[r2SCAN on HSE06 geometries] zinc(II) oxide, complex of Ag substituting for Zn and an O monovacancy, charge +2, spin 1/2, about Cs symmetry, nucleus: Zn with 4 O at 1.95 to 2.00 Å, 3.07 Å from the atom with the most spin, mean of 2 alike (remark: the isotropic part lacks core polarization): isotropic part of the zinc-67 hyperfine coupling = -7.00 MHz, b(⁶⁷Zn) (hyperfine convention A∥ = a + 2b) = 1.21 MHz
[PBEsol on HSE06 geometries] cubic yttria, Zn substituting for Y, charge +2, spin 3/2, on the Y site with 6 O at a mean 2.28 Å, about C3 symmetry, nucleus: Zn with 3 O at 1.94 Å, part of the defect, 2.91 Å from the atom with the most spin (remark: a lower, rearranged state exists; the ground state is unsure; the isotropic part lacks core polarization): isotropic part of the zinc-67 hyperfine coupling = -3.56 MHz, b(⁶⁷Zn) (hyperfine convention A∥ = a + 2b) = 0.04 MHz